Ca and Ge co-doped wurtzite GaN (4.17% and 4.17% of cation sites, respectively) (unstressed, disorder represented by a single Ga44Ca2Ge2N48 quasirandom cell) was studied in DFT-r2SCAN (remark: not checked against measurements), where its longitudinal acoustic velocity along c (open circuit) equals 7.93 km/s.